First-principles data

Al3 N4 Y1 [Cm], lead substitutional on aluminum, an ordered alloy, on the 2a site with 4 N neighbours at a mean 1.96 Å / HSE / dNN(Pb–N) at q = +1 2.16 Å / lead displacement from the lattice site in the +1 charge state 0.06 Å / dNN(Pb–N) at q = -1 2.28 Å / lead displacement from the lattice site in the -1 charge state 0.10 Å / dNN(Pb–N) at q = -2 2.37 Å / lead displacement from the lattice site in the -2 charge state 0.29 Å